Calculated properties

wurtzite-type AlN with lanthanum on 16.7% of the cation sites, segregated to every second (0001) plane, relaxed lattice, Al₄₀La₈N₄₈ simulation cell by DFT-HSE06 (remark: the same calculation in r2SCAN+rVV10 missed its lab check) -> electromechanical coupling kt² 3.9 %